| compound | space group | case | theory | remark | result |
|---|---|---|---|---|---|
| amorphous hydrogenated silicon nitride (SiN:H) with 20 atomic percent hydrogen (simulation cell Si<sub>44</sub>N<sub>62</sub>H<sub>26</sub>) | - | reaction Si-H + H2S → Si-SH + H2 of one molecule with one Si-H bond, at one 1.48 Å bond picked for a low product, with the attacked Si bonded to 1 H and 3 N, and the leaving H to 1 Si | r2SCAN+rVV10 | barely checked against measurements; the glass is a bond-switching model; probably about 0.2 eV too low, to judge by coupled cluster on molecules | E<sub>TS</sub> (vs. free gas + empty glass) 1.31 eV; activation energy relative to the molecule's lowest-energy state next to the bond 2.00 eV |
| bare Mo(110) | - | Cl atom (bonded to H, and to Mo of the surface) of intact adsorbed HCl, coverage 0.89 per nm² | r2SCAN ΔSCF on r2SCAN+rVV10 geometries | not checked against measurements; at best metastable, as a reacted form is lower | ΔBE(Cl 2p3/2) vs. Cl bonded to H in HCl(g) (adsorbate-free surface work function Φ added) -2.00 eV; Cl 2p3/2 binding-energy shift excluding final-state relaxation, relative to Cl bound to H in gaseous HCl and aligned to the vacuum level by adding the adsorbate-free work function 1.78 eV; final-state component ΔE<sub>final</sub> of the Cl 2p3/2 shift from Cl bonded to H in HCl gas, after addition of the work function of the surface without adsorbate -3.78 eV |
| amorphous InGaZnO<sub>4</sub> with a low mass density of 5.53 g cm⁻³ | - | O atom (of a hydroxyl; neighbours Zn at 2.05 Å (which has 4 O), In at 2.16 Å (6 O), In at 2.57 Å (6 O); H at 0.968 Å; 0.97 Å from the defect) at interstitial H (charge +1; as a hydroxyl; nearest metals Zn at 2.4 Å, In at 2.6 Å, In at 2.7 Å, Ga at 2.9 Å and In at 3.4 Å) | LAK ΔSCF on r2SCAN geometries | a learned potential made the glass; includes a lasting rearrangement of the glass; without the cell's charged background, about 0.2 eV higher per unit of positive charge | O 1s BE shift vs. mean O BE of the defect-free film 1.22 eV |
| gaseous GeCl2(SMe2)⁺ | - | doublet, cation of: dichloro(dimethyl sulfide)germanium | ωB97X-D3(BJ) | - | E<sub>ZPE</sub> 2.216 eV |
| gaseous tris(dimethylamido)aluminium dimer ([Al(NMe2)3]2) | - | C atom (bonded to 3 H and N; C-N 1.44 Å; one of 8 alike), isolated molecule | RPBE ΔSCF on r2SCAN+rVV10 geometries | its lab check passed, but lacked some of these elements | C 1s core-electron binding energy (CEBE) relative to vacuum after calibration to a single measured line 290.71 eV; XPS chemical shift of C 1s vs. C bonded to 4 H in CH<sub>4</sub>(g) -0.13 eV |
| Ta–O bond cleavage in TaO(OH)<sub>2</sub>-OTaO(OH)<sub>2</sub> (a cluster model of Ta<sub>2</sub>O<sub>5</sub>) by HCl in aqueous solution | - | 3 further explicit waters, etchant at 1 mol/L, its parts already together, a path on which the metal first binds the new group | LC-ωPBE-D3(BJ)/SMD//B3LYP-D4 | this method missed its lab check; the change with temperature is unreliable; rough, as its top isn't a saddle; the metal has fewer neighbors than in many solids, so may react far more easily than its film; the metal may hold too few waters; ωB97M-V's barriers on metals are below measured ones; forms with a further bridge, which can be much lower, were left out | log10(k<sub>Eyring</sub>/s⁻¹) per bond at 80 °C with 1 mol/L pre-associated etchant 7.5 |
| HfO<sub>2</sub>-covered Si(001) | - | O atom (bonded to 4 Hf at 2.03 to 2.35 Å; 3.8 Å into the amorphous HfO2 from the interface) in a stack | r2SCAN ΔSCF on HSE06 geometries | atoms' shifts narrowly missed their lab check; one small model of the interface | O 1s BE shift (reference: mean peak position inside the amorphous HfO<sub>2</sub> film) 0.06 eV |
| methylated a-SiO<sub>2</sub> (SiOCH model, 2.8 Si-CH<sub>3</sub>/nm², 1.4 OH/nm²) after the reaction O-H* + MoOF<sub>4</sub> → O-MoOF<sub>3</sub>* + HF | - | reaction MoOF3* + H2 → MoHOF2* + HF, 1.45 nm² cell, gas at 10 Pa | transition-state theory on rev-vdW-DF2//r2SCAN+rVV10 | not checked against measurements; one patch of a glass that a learned potential made; the reference surface relaxed to a lower form; the slab may have a lower form | log10 of the net rate per site in s⁻¹ at 150 °C, ignoring competing reactions -15.0; log10 of the net rate per site in s⁻¹ at 250 °C, ignoring competing reactions -11.6; log10 of the net rate per site in s⁻¹ at 350 °C, ignoring competing reactions -9.4; log10 of the net rate per site in s⁻¹ at 450 °C, ignoring competing reactions -7.7 |
| intermediate for Zr-O bond breaking in ZrO<sub>2</sub> wet etching by aqueous F⁻ (cluster model Zr(OH)<sub>2</sub>F-OZr(OH)<sub>3</sub>) | - | 3 further explicit waters, etchant at 1 mol/L, a path on which the metal first binds the new group; at this point: with the bond whole and a new group other than water on the metal | B3LYP-D4/C-PCM | - | Zr–O(leaving group) distance 2.222 Å |
| O-site vacancy in 2:1 In:Zn amorphous oxide (cation atomic ratio) | - | 168-atom sample no. 4, Fermi level at the conduction band minimum, against ½O2 | r2SCAN | a learned potential made the glass; not checked against measurements | site-minimum formation energy, charge +2 1.06 eV; site-minimum formation energy, charge 0 2.64 eV |
| gaseous WOCl4(NHMe2) | - | name: tetrachloro(dimethylamine)oxotungsten | B2GP-PLYP-D3(BJ)//ωB97X-D3(BJ) | not checked against measurements | IP_vert 10.60 eV; IE_ad (cation made up of loosely associated fragments) 8.84 eV; electron affinity (vertical) 2.86 eV; adiabatic electron affinity (AEA) 3.15 eV; first VDE of the corresponding monoanion 3.31 eV |
| cubic Cu | Fm-3m | exchange of a solute Pt atom with a neighboring Cu vacancy, 2.53 Å jump with fractional vector 0, 0.5, 0.5 | PBEsol + a wind-force scattering model | the same calculation in r2SCAN missed its lab check | wind effective charge–resistivity product K for current along the hop direction (negative if the atom is pushed with the electrons) -217 uOhm cm |
| Ru<sub>80</sub>O<sub>20</sub> with an amorphous structure | - | melt-quenched, atoms at rest | LDA + Kubo-Greenwood on PBEsol geometries | the same calculation in r2SCAN missed its lab check on glasses; a learned potential made the glass | zero-temperature resistivity 121 uOhm cm |
| amorphous In-Ga-Zn-O (In:Ga:Zn = 1:1:2) | - | O atom (bonded to 1 In and 3 Zn; 3.66 Å from the defect) at an O vacancy holding two H (charge +2; as one H on metal and a hydroxyl; the missing O was bonded to 3 In and 1 Zn; nearest metals Zn at 1.9 Å, In at 2.0 Å, In at 2.3 Å, In at 2.9 Å and Zn at 3.7 Å) | r2SCAN | such values missed their lab check; a learned potential made the glass | ¹⁷O C_Q 1.87 MHz; η (EFG) 0.14 |
| gas-phase reaction GeH3Me → GeH2 + CH4 | - | - | PBE0-D3(BJ) | the same calculation in ωB97M-V missed its lab check | ΔH^‡(298 K), single step 243.6 kJ/mol; molar entropy of activation for one step at 298 K and 1 bar 15 J/(mol K) |
| La-doped wurtzite Al<sub>0.75</sub>Sc<sub>0.25</sub>N with La on 16.7% of cation sites | - | stress-free, one quasi-random Al28Sc12La8N48 cell, uniform polarization reversal through the layered hexagonal structure | r2SCAN | the same calculation in r2SCAN+rVV10 missed its lab check; real films switch at far lower fields | intrinsic switching field from the maximum slope of the energy path, forward 20.3 MV/cm; theoretical intrinsic coercivity from the steepest slope of the polarization-reversal path, backward 28.7 MV/cm |